Calculated properties

Formula; Symmetry; Theory; Fermi-level density of states [per eV per atom]
Ti₂CrRh; P4/mmm, tetragonal; r2SCAN; 0.56
ZrFeNiSi₂; I4̄m2, tetragonal; r2SCAN; 0.45
CoRhAs; Pnma, orthorhombic; r2SCAN; 0.52
Rh₃Pt₅; P4/mmm, tetragonal; r2SCAN; 1.24
Rh₃Te₄; C2/m, monoclinic; r2SCAN; 0.41
Rh₄Zn₃Ge; P4/mmm, tetragonal; r2SCAN; 0.28
Y₈Pt₃Te₄S; R3̄m, rhombohedral; r²SCAN+rVV10; 0.67
rock-salt TiN; Fm3̄m, cubic; r2SCAN; 0.41